Calculated properties

Fe2TaSn (space group Fm-3m) was studied in DFT (r2SCAN), where its volume-normalized absorption cross section of a small nanosphere in water (400–700 nm) equals 10 μm²/μm³ and its volume-normalized absorption cross section of a small nanosphere in water (700–1350 nm) equals 4.6 μm²/μm³. Within DFT (r2SCAN), Pd<sub>9</sub>CuAl<sub>2</sub> (space group No. 123) is found to have a volume-normalized absorption cross section of a small nanosphere in water (400–700 nm) of 17 μm²/μm³ and a volume-normalized absorption cross section of a small nanosphere in water (700–1350 nm) of 4.4 μm²/μm³. MgPtZn (space group P-62m) was studied in DFT (r2SCAN), where its volume-normalized absorption cross section of a small nanosphere in water (400–700 nm) equals 20 μm²/μm³ and its volume-normalized absorption cross section of a small nanosphere in water (700–1350 nm) equals 3.2 μm²/μm³. Within DFT (r2SCAN), Ta<sub>3</sub>Fe (space group No. 223) is found to have a volume-normalized absorption cross section of a small nanosphere in water (400–700 nm) of 11 μm²/μm³ and a volume-normalized absorption cross section of a small nanosphere in water (700–1350 nm) of 2.6 μm²/μm³. Within DFT (r2SCAN), NpCo<sub>2</sub> (space group No. 160) is found to have a volume-normalized absorption cross section of a small nanosphere in water (400–700 nm) of 9.4 μm²/μm³ and a volume-normalized absorption cross section of a small nanosphere in water (700–1350 nm) of 3.4 μm²/μm³. MoNi (space group No. 63) was studied in DFT (r2SCAN), where its volume-normalized absorption cross section of a small nanosphere in water (400–700 nm) equals 7.5 μm²/μm³ and its volume-normalized absorption cross section of a small nanosphere in water (700–1350 nm) equals 3.3 μm²/μm³. Within DFT (r2SCAN), Sm<sub>4</sub>Co<sub>3</sub>Ga<sub>16</sub> (space group No. 123) is found to have a volume-normalized absorption cross section of a small nanosphere in water (400–700 nm) of 9.6 μm²/μm³ and a volume-normalized absorption cross section of a small nanosphere in water (700–1350 nm) of 3.4 μm²/μm³. Within DFT (r2SCAN), Y3Au2In (space group P4/mmm) is found to have a volume-normalized absorption cross section of a small nanosphere in water (400–700 nm) of 19 μm²/μm³ and a volume-normalized absorption cross section of a small nanosphere in water (700–1350 nm) of 7.3 μm²/μm³. La<sub>4</sub>PTe<sub>3</sub> (space group No. 65) was studied in r2SCAN+rVV10, where its volume-normalized absorption cross section of a small nanosphere in water (400–700 nm) equals 10 μm²/μm³ and its volume-normalized absorption cross section of a small nanosphere in water (700–1350 nm) equals 21 μm²/μm³. La<sub>2</sub>RuIrP<sub>2</sub>O<sub>2</sub> (space group No. 115) was studied in DFT (r2SCAN), where its volume-normalized absorption cross section of a small nanosphere in water (400–700 nm) equals 12 μm²/μm³ and its volume-normalized absorption cross section of a small nanosphere in water (700–1350 nm) equals 2.7 μm²/μm³. Sr2MgSn2 (space group C2/m) was studied in DFT (r2SCAN), where its volume-normalized absorption cross section of a small nanosphere in water (400–700 nm) equals 12 μm²/μm³ and its volume-normalized absorption cross section of a small nanosphere in water (700–1350 nm) equals 3.0 μm²/μm³. AcScZn<sub>2</sub>Al<sub>2</sub> (space group No. 164) was studied in DFT (r2SCAN), where its volume-normalized absorption cross section of a small nanosphere in water (400–700 nm) equals 14 μm²/μm³ and its volume-normalized absorption cross section of a small nanosphere in water (700–1350 nm) equals 6.6 μm²/μm³.